Computed values

Compound	Symmetry	System	Theory	Remark	Work function φ [eV]
ZrNb2C2	Immm	(100) surface, 6.4 Å film	HSEsol	-	3.38
(010) TiNb3Ga2 surface	Cmmm	film 13.0 angstroms in thickness	r2SCAN	-	4.34
(101) Zr4CoGa surface	P4/mcc	film 6.2 angstroms in thickness	r2SCAN	-	3.66
(101) Ba3Sr4 surface	I4/mmm	film 9.5 angstroms in thickness	r2SCAN+D4	-	2.44
(101) Y3CuZn2 surface	P4/mmm	film 13.2 angstroms in thickness	r2SCAN+D3(BJ)-ATM	-	3.50
(10-11) La4Zn2In surface	R-3m	film 8.9 angstroms in thickness	PBEsol	-	2.88
WSnS2Se2	-	Te substituting for Se (2-fold site) in a sheet, 25% Te	r2SCAN+SOC	doubtful	5.81
(11-20) SrGa5 surface	P6/mmm	film 9.1 angstroms in thickness	r2SCAN	-	3.43